First-principles data

Formula & Space group & Method & Orientationally averaged electronic relative permittivity ε$_r$,∞ & Mean long-wavelength refractive index & Optical birefringence (extraordinary minus ordinary) \\
\hline
scheelite-type LuVO$_4$ & I4$_1$/a, No. 88 & r2SCAN+D3(BJ) & 4.843 & 2.201 & -0.115 \\